First-principles data

We ran HSE06 hybrid DFT on NpOI (space group P4/nmm, No. 129) and found that its computed band gap is 2.8 eV.
We ran r2SCAN meta-GGA on MgAl2 (space group Fd-3m, No. 227) and found that its 3p-projected electron count per Al site in the occupied bands is 2.5 and its centroid of the occupied Al 3p PDOS (EF = 0) is -3.79 eV.
When Mn3Fe (space group Cmcm, No. 63) is calculated with r2SCAN meta-GGA, the color coordinate L* is 80, the CIELAB a* (+ red, − green) is 1, the CIE 1976 b* coordinate is 0.00 and the CIELAB chroma is 1.
We ran r2SCAN+rVV10 on C10H9NO6Zn (space group P-1, No. 2) and found that its single-crystal elastic constant C45 is -2.4 GPa, its single-crystal elastic constant C46 is -3.0 GPa and its single-crystal elastic constant C56 is 6.6 GPa.
We ran r2SCAN meta-GGA on YSc5Ag4 (space group P4/mmm, No. 123) and found that its ε2^inter(0.5 eV) is 82, its ε2^inter(0.75 eV) is 45, its ε2^inter(1 eV) is 17, its ε2^inter(1.25 eV) is 16, its ε2^inter(1.5 eV) is 13 and its ε2^inter(2 eV) is 10.
We ran r2SCAN meta-GGA on TaPd9In2 (space group P4/mmm, No. 123) and found that its absorption cross section per unit volume of a small sphere in water from 400 to 700 nm is 13 μm²/μm³ and its absorption cross section per unit volume of a small sphere in water from 700 to 1350 nm is 2.7 μm²/μm³.
When NiPtGa (space group Pnma, No. 62) is calculated with r2SCAN meta-GGA, the single-crystal elastic constant C11 is 320 GPa, the single-crystal elastic constant C12 is 167 GPa, the single-crystal elastic constant C13 is 123 GPa, the single-crystal elastic constant C22 is 277 GPa, the single-crystal elastic constant C23 is 213 GPa and the single-crystal elastic constant C33 is 249 GPa.
When In3AsS2 (space group Immm, No. 71) is calculated with r2SCAN meta-GGA, the 5s-projected electron count per In site in the occupied bands is 1.3, the centroid of the occupied In 5s PDOS (EF = 0) is -5.09 eV, the 5p-projected electron count per In site in the occupied bands is 1.4, the 4s-projected electron count per As site in the occupied bands is 1.6, the centroid of the occupied As 4s PDOS (EF = 0) is -11.08 eV and the 4p-projected electron count per As site in the occupied bands is 3.7.